Calculated properties

formula & case & theory & remark & result \\
\hline
aqueous cleavage of the Ge-Ge bond of GeH3-GeH3 (a cluster model of germanium) by F⁻ with NH4⁺ & 3 further explicit waters, etchant at 1 mol/L, its parts already together, direct path with no adduct & PBE0-D3(BJ)/SMD//B3LYP-D4 & this method missed its lab check; the change with temperature is unreliable; ωB97M-V's barriers for Ge and SiGe are far above those from measured etch rates & log10 of the per-bond transition state theory rate in s⁻¹ at 80 °C with 1 M preformed etchant complex -10.8 \\
the aqueous cleavage of the Si-N bond of Si(NH2)2(OH)-NHSiH3 (a cluster model of silicon nitride) by HF & 6 further explicit waters, etchant at 1 mol/L, associative path & r2SCAN-D4/SMD//B3LYP-D4 & this method missed its lab check; the change with temperature is unreliable; probably overstates the barrier, as another protonated group would leave first; ωB97M-V's Si-N barriers are far below those from measured etch rates & log₁₀(k_TST/s⁻¹) per bond (80 °C, [etchant] = 1 M) 7.1 \\